Calculated properties

formula; symmetry; case; theory; remark; result
SrAl2Te4; I422; (100) surface, 4.1 Å film; HSE06 hybrid DFT; -; calculated min. direct gap 3.025 eV
CaNb2Ir2; I4/mmm; neutral missing Nb atom, 25-atom cell, from the pure elements; HSE06 hybrid DFT; doubtful: it includes the strain energy of another functional's geometry; E_f 2.94 eV